* amorphous mixed oxide of indium, gallium and zinc in the atomic proportions 1:3:6, O atom (bonded to 1 In, 1 Ga and 1 Zn; 2.70 Å from the defect) at interstitial H (charge -1; as H on metal; nearest metals Zn at 1.7 Å, Ga at 1.9 Å, Ga at 2.8 Å, In at 2.8 Å and Zn at 2.9 Å): LAK on r²SCAN geometries (remark: such values missed their lab check; a learned potential made the glass; usually not the lowest form at this charge) ¹⁷O quadrupolar coupling constant C_Q 3.54 MHz
* amorphous mixed oxide of indium, gallium and zinc in the atomic proportions 3:2:1, O atom (bonded to 2 In and 1 Zn at 1.88 to 2.06 Å), undefected host, quenched structure no. 7: HSE06 on r²SCAN geometries (remark: such values missed their lab check; a learned potential made the glass) ¹⁷O quadrupolar coupling constant C_Q 4.73 MHz